DFT results

Compound, Symmetry, System, Method, Remark, Defect formation enthalpy ΔH_f [eV]
Ta2Mo3, R-3m, "neutral Ta vacancy, 35-atom cell, Ta-rich", r²SCAN, -, 4.74
In8P5Sb3, Cm, "neutral Li interstitial, 32-atom cell, from the pure elements", HSE, doubtful: it includes the strain energy of another functional's geometry, -0.14
InAl4N5, Imm2, "neutral In-on-Al antisite (site 1 of 2), 50-atom cell, from the pure elements", r²SCAN, -, 3.53
ordered Ge0.75Si0.25C, "P-6m2, hexagonal", "neutral Ge vacancy (site 2 of 2), 32-atom cell, chemical potentials of the pure elements", r²SCAN+rVV10, -, 5.01
Ca5Y3S8, "R-3m, rhombohedral", "neutral Ca vacancy (site 2 of 3), 32-atom cell, chemical potentials of the pure elements", GGA-PBEsol, doubtful, 2.40
La2Au3AgAl4, "P-4m2, tetragonal", "neutral antisite Ag on the Au sublattice (5-fold site), 30-atom cell, chemical potentials of the pure elements", r²SCAN, -, 1.31
Ti2Cu3Al3, Pmmm, "neutral Cu-on-Ti antisite, 32-atom cell, from the pure elements", SevenNet-l3i5 (machine-learned potential), -, 0.93
SrPbTeO6, "P312, trigonal", "neutral Sr self-interstitial, 27-atom cell, chemical potentials of the pure elements", r²SCAN, -, -3.57
CuHgSI, "Pna2_1, orthorhombic", "neutral antisite Cu on the S sublattice, 32-atom cell, chemical potentials of the pure elements", LDA, doubtful: it includes the strain energy of another functional's geometry, 2.30
NbVC, "P3m1, trigonal", "neutral antisite Nb on the vanadium sublattice (site 2 of 3), 36-atom cell, chemical potentials of the pure elements", GGA-PBEsol, -, -0.05
Mo5Pt4, "I4/mmm, tetragonal", "neutral Pt vacancy, Mo-rich environment, 27 atoms per supercell", LDA, doubtful: it includes the strain energy of another functional's geometry, 3.12
KBaCoH6, "F-43m, cubic", "neutral H self-interstitial, 36-atom cell, chemical potentials of the pure elements", GGA-PBEsol, doubtful, 0.98
ScCu9In2, "C2/m, monoclinic", "neutral antisite Cu on the In sublattice, 36-atom cell, chemical potentials of the pure elements", BEEF-vdW, doubtful: it includes the strain energy of another functional's geometry, 0.05
La2Y2Sn2O, "I4/mmm, tetragonal", "neutral Sn vacancy, 35-atom cell, chemical potentials of the pure elements", vdW-DF-C09, doubtful: it includes the strain energy of another functional's geometry, 3.83
ordered AgSn0.5Ge0.5Te2, "Fmm2, orthorhombic", "neutral antisite Ag on the Ge sublattice, 32-atom cell, chemical potentials of the pure elements", optB88-vdW, doubtful: it includes the strain energy of another functional's geometry, 0.37
Na3Ba3SbBi2, "P31m, trigonal", "neutral O interstitial, 27-atom cell, chemical potentials of the pure elements", HSE, doubtful: it includes the strain energy of another functional's geometry, -2.12
Li2Cu2TeO6, "C2/m, monoclinic", "neutral Cu vacancy, 33-atom cell, chemical potentials of the pure elements", HSE, doubtful: it includes the strain energy of another functional's geometry, 4.13
ordered In0.375Ga0.625Se0.75S0.25, "Pm, monoclinic", "neutral S vacancy (next to 3 Ga), 32-atom cell, chemical potentials of the pure elements", HSE06+D3(BJ), doubtful: it includes the strain energy of another functional's geometry, 3.48
ordered CdS0.25Se0.5Te0.25, "Pma2, orthorhombic", "neutral antisite Te on the Se sublattice (site 2 of 2), 32-atom cell, chemical potentials of the pure elements", GGA-PBEsol, -, 0.44
Ti3CrN4, "Pmmm, orthorhombic", "neutral antisite Cr on the Ti sublattice (site 1 of 2), 32-atom cell, chemical potentials of the pure elements", PET-OMat-S (machine-learned potential), -, 2.67
Mg14GaSn, "Amm2, orthorhombic", "neutral antisite Ga on the Mg sublattice (site 2 of 7), 32-atom cell, chemical potentials of the pure elements", PET-OMat-S (machine-learned potential), -, -0.21
V3Cr5, "Cmmm, orthorhombic", "neutral Cr vacancy (site 3 of 3), V-rich environment, 32 atoms per supercell", HSE, doubtful: it includes the strain energy of another functional's geometry, 3.32
Ba2CaPt7B2, "C2/m, monoclinic", "neutral antisite Pt on the Ba sublattice, 36-atom cell, chemical potentials of the pure elements", r²SCAN+SOC, doubtful: it includes the strain energy of another functional's geometry, 3.04
ordered CdS0.2Te0.8, "Cm, monoclinic", "neutral antisite Te on the Cd sublattice (site 3 of 5), 30-atom cell, chemical potentials of the pure elements", GGA-PBEsol, -, 2.16